Computed values

According to PBEsol, the band of the rock of SiH3 bonded to Ge (2 modes per cell) at the reacting site after the step SiH4(g) → SiH3* + H* (at neighbouring atoms of two dimers in one row (bare Si and bare Ge)) on clean, 2×1-reconstructed (001) face of silicon (computational cell 2.4 nm² in area) (remark: the product may have lower forms) has a harmonic wavenumber (intensity-weighted mean) of 481 cm-1. According to PBEsol, the band of the bend of SiH bonded to Cl and two O (2 modes per cell) at the reacting site after the step O-SiHCl2* + H2O → O-SiHCl(OH)* + HCl (earlier: SiHCl3 binds at O-H and loses Cl as HCl) on amorphous SiO2 with 4.1 OH per nm² (1.5 nm² cell) (remark: such values missed their lab check in r2SCAN+rVV10; one small patch, and a learned potential made the glass; the product may have lower forms) has a harmonic wavenumber (intensity-weighted mean) of 800 cm-1.